Calculated properties

With RPBE//rev-vdW-DF2, we obtain for atomic Al adsorbed on Al-terminated Al3Ti(110) (remark: the same calculation in rev-vdW-DF2 missed its lab check) a formation energy with respect to Al(s) of 0.03 eV. With rev-vdW-DF2, we obtain for the SiF3/Rh(111) adsorption system (remark: this method missed its lab check) a formation energy taking HF(g), SiH4(g) and H2(g) as reference states of -4.96 eV. With HISS, we obtain for O_i in a-In-Ga-Zn-O (In:Ga:Zn = 2:3:1) (at a site where it rests at charge 0 as a peroxide ion, with O bonded to Ga at 2.06 Å, Ga at 2.24 Å, In at 2.28 Å, and O bonded to In at 2.19 Å, In at 2.45 Å, Fermi level at the conduction band minimum, against ½O2) (remark: a learned potential made the glass; not checked against measurements, and a related check on crystals missed; one site in one model) an E^f (q = 0) of 0.24 eV and an E^f (q = -2) of -1.95 eV. Calculations on the Ir(CH2CHCH2)2(CH2CCH2)/Ir(111) adsorption system with r2SCAN+rVV10//rev-vdW-DF2 (remark: the same calculation in rev-vdW-DF2 missed its lab check) yield a formation energy w.r.t. Ir(s) + CH4(g) + H2(g) of 7.49 eV.